Computed values

Ca2LaTaN4 (space group Pmn21) by DFT (r2SCAN) -> mean Bader charge (Ca) 1.47 e, mean Bader charge (La) 1.87 e, mean Bader charge (Ta) 2.38 e, mean Bader charge (N) -1.80 e
tetragonal Zr₃Ru₄Ga (space group P4/mmm, No. 123) by DFT (r2SCAN) -> mean Bader charge (Zr) 1.57 e, mean Bader charge (Ru) -1.26 e, mean Bader charge (Ga) 0.33 e
Ca2ScSbO6 (space group P21/m) by DFT (r2SCAN) -> nearest neighbours (Sb–O) 1.96 Å, nearest neighbours (Sc–O) 2.04 Å, nearest neighbours (Ca–O) 2.29 Å
monoclinic Zr₄CoBi (space group P2₁/m, No. 11) by DFT (r2SCAN) -> energy of formation -0.27 eV/atom
triclinic C₄H₁₀N₈O₆Sr (space group P1̄, No. 2) by r2SCAN+rVV10 -> electrons per atom (filled shells, H 1s) 0.4, band centre from the valence band top (filled shells, H 1s) -7.55 eV
rhombohedral Bi₈Rh₈O₂₇ (space group R3m, No. 160) by DFT (r2SCAN) -> nearest neighbours (Rh–O) 1.96 Å, nearest neighbours (Bi–O) 2.09 Å
K2ZrAs2O6 (space group P-3m1) by hybrid DFT (HSE06) -> calculated band gap 4.72 eV
NbPdTe5 (space group Pnma) by r2SCAN+rVV10 -> calculated band gap 0.00 eV
Ta6V3Fe3C2 (space group Imm2) by DFT (r2SCAN) -> mean Bader charge (Ta) 0.94 e, mean Bader charge (V) 0.42 e, mean Bader charge (Fe) -0.89 e, mean Bader charge (C) -2.12 e
triclinic MgAuO₂ (space group P1̄, No. 2) by DFT (r2SCAN) -> electron density of states mass 1.6 m_e, effective density of conduction states at 300 K 5e+19 per cm³, distance to the next conduction band 2.27 eV, hole mass 0.64 m_e, hole density of states mass 0.96 m_e, effective density of valence states at 300 K 2.4e+19 per cm³
monoclinic K₂Sc₂USe₆ (space group C2/m, No. 12) by r2SCAN+rVV10 -> quadrupole coupling size (Sc) 0.658 MHz, highest NQR line (Sc) 0.133 MHz
cubic Cs₂KCrH₆ (space group Fm3̄m, No. 225) by DFT (r2SCAN) -> bulk modulus 22 GPa
Mg2SnS4 (space group Pnma) by DFT (r2SCAN) -> mean Bader charge (Mg) 1.71 e, mean Bader charge (Sn) 1.61 e, mean Bader charge (S) -1.25 e
Rb2Ho2PaSe6 (space group C2/m) by r2SCAN+rVV10 -> net moment without 4f moments 1 μB per formula unit, magnetisation without 4f moments 0.032 T
tetragonal SrPaMo₂O₈ (space group I4̄, No. 82) by r2SCAN+U -> volume 13.2 Å³/atom
Ti8Ge2Sb (space group C2/m) by DFT (r2SCAN) -> states at the Fermi level per eV per atom of its element (Ti 3d) 0.94, states at the Fermi level per eV per atom of its element (Ge 4s) 0.014, states at the Fermi level per eV per atom of its element (Ge 4p) 0.11, states at the Fermi level per eV per atom of its element (Sb 5s) 0.006, states at the Fermi level per eV per atom of its element (Sb 5p) 0.062
orthorhombic Hg₂InCl (space group Cmcm, No. 63) by r2SCAN+rVV10 -> width of hyperbolic range 0.52 eV, mean interband ε2 from 800 to 2500 nm 1.7
monoclinic SrAg₂SiSe₂S₂ (space group C2, No. 5) by DFT (r2SCAN) -> mean Bader basin volume (Ag) 21.3 Å³, mean Bader basin volume (Sr) 20.1 Å³, mean Bader basin volume (Si) 6.8 Å³, mean Bader basin volume (Se) 31.2 Å³, mean Bader basin volume (S) 28.3 Å³
tetragonal Ni₃Cu (space group P4/mmm, No. 123) by DFT (r2SCAN) -> mean Bader charge (Ni) -0.01 e, mean Bader charge (Cu) 0.02 e
tetragonal Ca₂Pd₄AgSn₃ (space group P4̄m2, No. 115) by DFT (r2SCAN) -> width of hyperbolic range 0.00 eV, mean interband ε2 from 800 to 2500 nm 35
monoclinic CsTlTe (space group C2/m, No. 12) by r2SCAN+rVV10 -> band centre from the valence band top (filled shells, Te 5s) -10.02 eV, electrons per atom (filled shells, Te 5p) 4.7, band centre from the valence band top (filled shells, Te 5p) -1.27 eV
Gd2Fe17N3 (space group R-3m) by DFT (r2SCAN) -> quadrupole coupling size (N) 0.959 MHz, highest NQR line (N) 0.735 MHz
rhombohedral MnCrTe₃ (space group R3̄, No. 148) by r2SCAN+rVV10 -> site moments (Mn) 4.09 μB, site moments (Cr) 3.30 μB, site moments (Te) -0.18 μB
triclinic Ca₂AgZnF₈ (space group P1̄, No. 2) by DFT (r2SCAN) -> electrons per atom (filled shells, Ag 4d) 9.3, band centre from the valence band top (filled shells, Ag 4d) -2.24 eV, electrons per atom (filled shells, Zn 3d) 9.9, band centre from the valence band top (filled shells, Zn 3d) -3.79 eV, electrons per atom (filled shells, F 2p) 5.8, band centre from the valence band top (filled shells, F 2p) -2.87 eV